Task: estimate the r2SCAN result for FeHf2ZrN5 in #194.
Answer: largest atomic moment 3.01 μB, magnetisation 0.00 T, size of the spin polarisation at Fermi level 0.00 % and lead of parallel spins over the best other order -391 meV per magnetic atom

Task: estimate the r2SCAN+rVV10 result for FeInIrS5 in #10.
Answer: largest atomic moment 3.40 μB, magnetisation 0.00 T and lead of parallel spins over the best other order -273 meV per magnetic atom